1. Ca4RhSn3 (Pmm2): SevenNet-l3i5 (machine-learned potential) B_0 37 GPa
2. β1-potassium hexafluorouranate(IV): DFT (r2SCAN) B_0 52 GPa
3. Ba2Ca4TiO8 (I4/mmm): MACE-MPA-0 (machine-learned potential) B_0 88 GPa
4. In5Sn2 (C2/m): MACE-MPA-0 (machine-learned potential) (remark: doubtful: it relaxed to a cell whose proportions differ from the given one's by over 8%) B_0 34 GPa
5. Ba2La2ZnW2O12 (R-3, no. 148): CHGNet 0.3.0 (machine-learned potential) B_0 86 GPa
6. In2SeS (R3m): PET-OMat-S+D3(BJ) (machine-learned potential) B_0 28 GPa
7. Cs2TiClBr5 (I4mm, no. 107), on the lattice of Cs2HfClBr5: DFT (PBEsol) B_0 8 GPa
8. Ti4InN2S (P-6m2, no. 187): HSEsol B_0 178 GPa
9. Ba2HfO4 (I4/mmm): BEEF-vdW B_0 108 GPa
10. TiFe4Ir (F-43m, no. 216): MACE-MPA-0 (machine-learned potential) B_0 141 GPa
11. In3S4 (C2/m, no. 12): PET-OMat-S (machine-learned potential) B_0 42 GPa
12. CsRb2TcO4 (I-42m, no. 121): DFT (PBEsol) B_0 30 GPa